Within DFT-r2SCAN, IrCo$_4$Hf [F$\bar{4}$3m] is found to have a V$_{zz}$(Hf) of 0.00 ×10²¹ V/m², a V$_{zz}$(Co) of -3.63 ×10²¹ V/m², a quadrupole asymmetry parameter for cobalt of 0.00, a magnitude of e²qQ/h at the Co site of 36.8 MHz, a highest Co NQR frequency of 7.89 MHz and a V$_{zz}$(Ir) of 0.00 ×10²¹ V/m².
Mo$_5$W$_4$ [I4/mmm] was studied in DFT-r2SCAN, where its V$_{zz}$(W) equals -1.64 ×10²¹ V/m² and its quadrupole asymmetry parameter for tungsten equals 0.20.
Within DFT-r2SCAN, ZnPtIrTi [I$\bar{4}$m2] is found to have a V$_{zz}$(Ti) of -1.05 ×10²¹ V/m², a quadrupole asymmetry parameter for titanium of 0.00, a magnitude of e²qQ/h at the Ti site of 6.27 MHz, a highest Ti NQR frequency of 1.34 MHz, a V$_{zz}$(Zn) of -0.67 ×10²¹ V/m² and a quadrupole asymmetry parameter for zinc of 0.00.
Ca$_2$C$_2$H [C2/c] was studied in DFT-r2SCAN, where its V$_{zz}$(H) equals -0.27 ×10²¹ V/m², its quadrupole asymmetry parameter for hydrogen equals 0.13, its magnitude of e²qQ/h at the H site equals 0.019 MHz and its highest H NQR frequency equals 0.015 MHz.
Within r²SCAN+rVV10, Pu$_2$LiK$_3$S$_6$ [C2/m] is found to have a V$_{zz}$(Li) of 0.039 ×10²¹ V/m², a quadrupole asymmetry parameter for lithium of 0.58, a magnitude of e²qQ/h at the Li site of 0.038 MHz and a highest Li NQR frequency of 0.020 MHz.
NaBaNiH3 [P63/mmc] was studied in DFT-r2SCAN, where its V$_{zz}$(Na) equals 0.37 ×10²¹ V/m², its quadrupole asymmetry parameter for sodium equals 0.00, its magnitude of e²qQ/h at the Na site equals 0.936 MHz, its highest Na NQR frequency equals 0.468 MHz, its V$_{zz}$(Ba) equals 15.0 ×10²¹ V/m² and its quadrupole asymmetry parameter for barium equals 0.00.
C6H4ClN3O5 [P21/c] was studied in r²SCAN+rVV10, where its V$_{zz}$(Cl) equals 37.7 ×10²¹ V/m², its quadrupole asymmetry parameter for chlorine equals 0.23, its magnitude of e²qQ/h at the Cl site equals 74.5 MHz and its highest Cl NQR frequency equals 37.6 MHz.
Within DFT-r2SCAN, TiNb2In [P4/mmm] is found to have a V$_{zz}$(Ti) of -5.23 ×10²¹ V/m², a quadrupole asymmetry parameter for titanium of 0.00, a magnitude of e²qQ/h at the Ti site of 31.3 MHz, a highest Ti NQR frequency of 6.70 MHz, a V$_{zz}$(Nb) of 3.25 ×10²¹ V/m² and a quadrupole asymmetry parameter for niobium of 0.51.
Within DFT-r2SCAN, GaAgNi$_2$ [P4/mmm] is found to have a V$_{zz}$(Ni) of -4.31 ×10²¹ V/m², a quadrupole asymmetry parameter for nickel of 0.31, a magnitude of e²qQ/h at the Ni site of 16.9 MHz, a highest Ni NQR frequency of 8.58 MHz, a V$_{zz}$(Ag) of -6.03 ×10²¹ V/m² and a quadrupole asymmetry parameter for silver of 0.00.
Within DFT-r2SCAN, AgPd$_9$Mn$_2$ [P4/mmm] is found to have a V$_{zz}$(Mn) of -0.35 ×10²¹ V/m², a quadrupole asymmetry parameter for manganese of 0.00, a magnitude of e²qQ/h at the Mn site of 2.77 MHz and a highest Mn NQR frequency of 0.831 MHz.
Sn$_3$RhLa$_3$Ge$_2$ [P$\bar{6}$2m] was studied in DFT-r2SCAN, where its V$_{zz}$(Sn) equals -14.7 ×10²¹ V/m², its quadrupole asymmetry parameter for tin equals 0.37, its V$_{zz}$(Ge) equals -17.0 ×10²¹ V/m², its quadrupole asymmetry parameter for germanium equals 0.00, its magnitude of e²qQ/h at the Ge site equals 80.6 MHz and its highest Ge NQR frequency equals 13.4 MHz.
Within DFT-r2SCAN, BaYPd2As2 [P-3m1] is found to have a V$_{zz}$(Ba) of -7.36 ×10²¹ V/m², a quadrupole asymmetry parameter for barium of 0.00, a magnitude of e²qQ/h at the Ba site of 42.0 MHz, a highest Ba NQR frequency of 21.0 MHz, a V$_{zz}$(Y) of 0.30 ×10²¹ V/m² and a quadrupole asymmetry parameter for yttrium of 0.00.
Within DFT-r2SCAN, Bi2ZnTiO6 [P4mm] is found to have a V$_{zz}$(Bi) of 20.1 ×10²¹ V/m², a quadrupole asymmetry parameter for bismuth of 0.99, a magnitude of e²qQ/h at the Bi site of 205 MHz, a highest Bi NQR frequency of 31.3 MHz, a V$_{zz}$(Zn) of -6.69 ×10²¹ V/m² and a quadrupole asymmetry parameter for zinc of 0.00.
ScLa$_3$Ba$_3$Te$_8$ [R$\bar{3}$m] was studied in r²SCAN+rVV10, where its V$_{zz}$(Ba) equals -3.91 ×10²¹ V/m², its quadrupole asymmetry parameter for barium equals 0.36, its magnitude of e²qQ/h at the Ba site equals 22.3 MHz, its highest Ba NQR frequency equals 11.4 MHz, its V$_{zz}$(La) equals -2.06 ×10²¹ V/m² and its quadrupole asymmetry parameter for lanthanum equals 0.42.
Within DFT-r2SCAN, Ag$_9$Ni$_4$La$_{11}$ [Cmmm] is found to have a V$_{zz}$(Ni) of 4.46 ×10²¹ V/m², a quadrupole asymmetry parameter for nickel of 0.34, a magnitude of e²qQ/h at the Ni site of 17.5 MHz and a highest Ni NQR frequency of 8.90 MHz.
Ag$_2$BaSiSe$_4$ [I222] was studied in r²SCAN+rVV10, where its V$_{zz}$(Ag) equals -12.2 ×10²¹ V/m², its quadrupole asymmetry parameter for silver equals 0.56, its V$_{zz}$(Ba) equals -3.33 ×10²¹ V/m², its quadrupole asymmetry parameter for barium equals 0.30, its magnitude of e²qQ/h at the Ba site equals 19.0 MHz and its highest Ba NQR frequency equals 9.65 MHz.